DFT results

Formula & Case & Functional & Remark & Result \\
\hline
clean (1̄11) surface of monoclinic HfO₂ & ordered monolayer of the alcohol C10H5F17O (R-OH → RO* + H*, R = 1H,1H,2H,2H-perfluorodecyl, H* on a surface anion) & optB88-vdW on rev-vdW-DF2 geometries & not checked against measurements; a small difference, which magnifies errors; at one density or more, protons moved, so the layer isn't quite the equation's product & energy change per molecule added on taking the packing density from 2.29 to 3.44 per nm² (negative if energy is released) -2.3 eV \\
amorphous gallium-zinc oxide (5:1 Ga:Zn) & O atom (bonded to 3 Ga; 3.77 Å from the defect) at an O vacancy holding two H (charge 0; as two H on metals; the missing O was bonded to 2 Ga and 2 Zn; nearest metals Zn at 1.8 Å, Ga at 2.0 Å, Ga at 2.1 Å, Zn at 2.3 Å and Ga at 3.3 Å) & r²SCAN & not checked against measurements; a learned potential made the glass; with the core hole its sign may differ & initial-state O 1s binding energy relative to the average for oxygen in the defect-free film 0.33 eV; defect-induced initial-state shift in the O 1s binding energy of the same atom 0.00 eV \\
gaseous nBu & name: butyl radical & ωB97M-V//ωB97X-D3(BJ) & not checked against measurements & vertical ionization energy 8.18 eV; AIE (cation rearranges) 6.95 eV \\
(101)-oriented α-cristobalite SiO₂ with a single-silanol surface concentration of 4.9 × 10¹⁴ cm⁻² & O atom (in C6H20HfN3O3Zr; bonded to H and Hf; accepting an H bond from O) of the adsorbed product of the step Hf-O-H* + Zr(NMe2)4 → Hf-O-Zr(NMe2)3* + HNMe2 (earlier: HfCl4 binds at O-H and loses Cl as HCl, then H2O replaces the grafted group's Cl with OH, releasing HCl (three times)), coverage 0.61 per nm² & HSE06 ΔSCF on r2SCAN+rVV10 geometries & not checked against measurements; the product may have lower forms & oxygen 1s core-electron binding energy shift (ΔCEBE) from O bonded to 2 H in gaseous H₂O -1.98 eV \\
InGaZnO₄ (amorphous, low density, 4.75 g/cm³) & Ga atom (bonded to 4 O; 3.09 Å from the defect) at an O vacancy holding two H (charge +2; as one H on metal and a hydroxyl; the missing O was bonded to 1 In, 1 Ga and 1 Zn; nearest metals Ga at 1.8 Å, In at 2.1 Å, Zn at 2.6 Å, Ga at 3.1 Å and Zn at 3.8 Å) & LAK on r2SCAN geometries & such values missed their lab check; a learned potential made the glass & ⁷¹Ga quadrupolar coupling constant C_Q 12.1 MHz \\
TiN(111), with a full layer of O in the places of the next N, and H on one O in three & C atom (bonded to H, O and C, and to Ti of the surface) of intact adsorbed benzaldehyde, coverage 1.08 per nm² & r2SCAN ΔSCF on r2SCAN+rVV10 geometries & not checked against measurements; an idealized termination; a bond of the surface opens & core-level C 1s binding-energy shift (relative to C bonded to H, O and C in gaseous benzaldehyde, after adding the adsorbate-free surface's work function) -4.61 eV; initial-state part of the C 1s shift (relative to C bonded to H, O and C in gaseous benzaldehyde, after adding the adsorbate-free surface's work function) -2.06 eV; final-state (screening) part of the C 1s shift (relative to C bonded to H, O and C in gaseous benzaldehyde, after adding the adsorbate-free surface's work function) -2.55 eV \\
clean W(110) & CF3C2H4SH adsorbed, 1.13 nm² cell & r2SCAN+rVV10 & - & d_min(S_molecule–W_surface) 2.42 Å; net Bader charge of the adsorbed molecule -0.23 e \\
a-In–Ga–Zn–O with cation ratio In:Ga:Zn = 1:1:2 & Zn atom (bonded to 4 O at 1.91 to 2.12 Å), defect-free, quenched sample 3 & LAK on r2SCAN geometries & such values missed their lab check; a learned potential made the glass; the sign means little, as η is near 1 & C_Q(⁶⁷Zn) -17.0 MHz \\